With DFT (r2SCAN), we obtain for Sn substituting for Ni at the Σ9 (221)[1$\bar{1}$0] symmetric tilt grain boundary in CsCl-type NiAl (Ni substitutional site, 2.7 Å off the boundary plane, 1 solute/0.74 nm²) (remark: not checked against measurements) a solute binding energy relative to a substitutional site in bulk NiAl, negative if bound of -1.18 eV.
Calculations on Al$_\text{i}$ diffusion in bixbyite Sc$_{2}$O$_{3}$ (path: the lowest for long-range travel, charge +3) with DFT (PBEsol) (remark: not checked against measurements) yield a migration barrier of 1.56 eV.
Calculations on IrF$_{6}$ adsorbed on Si-terminated IrSi(011) (b < a < c) precovered with 19.1 Ir nm⁻² (periodic surface cell of 1.57 square nanometres) with rev-vdW-DF2 yield a shortest adsorbate-surface Ir-Ir bond length of 2.75 Å, a nearest surface Ir distance from adsorbate F of 2.07 Å and a max. Ir-F bond length (adsorbate) of 2.17 Å.
With r²SCAN ΔSCF on r²SCAN+rVV10 geometries, we obtain for a C atom (bonded to H, 2 C and Ru; one of 5 alike) of intact adsorbed RuCp2 on clean Ru(0001) surface (surface coverage 0.99 nm⁻²) (remark: not checked against measurements; partly dissociated, with a bond stretched by over 18%; a charge-transfer final state, so the main line may lie higher) a C 1s core-level shift relative to C bonded to H, 2 C and Ru in gas-phase RuCp2 (adsorbate-free surface's work function added) of -0.21 eV and a final-state (screening) part of the C 1s shift (relative to C bonded to H, 2 C and Ru in gaseous RuCp2, after adding the adsorbate-free surface's work function) of -2.32 eV.